Cs$_{3}$KH$_{4}$S$_{4}$ [#160] was studied in PBEsol+D3(BJ) (remark: doubtful: it includes the strain energy of another functional's geometry), where its energy of mixing ΔE$_{mix}$ (reference states: KHS and CsHS, both in space group R3m) equals 17.47 meV atom⁻¹.

CaMg2Au2 [I4/mmm] was studied in DFT-HSE06, where its density of electronic states g(E) within roughly 0.2 eV on either side of the Fermi level equals 0.363 states/eV per atom.

Within DFT-PBEsol, TaNb$_{4}$N$_{5}$ [#38] (remark: without LO-TO splitting) is found to have a highest Γ-point phonon frequency of 583 1/cm.

BaSrScNbO$_{6}$ [#8] ((001) in-plane biaxial strain of +1%) was studied in DFT-PBEsol, where its theoretical energy band gap equals 2.87 eV.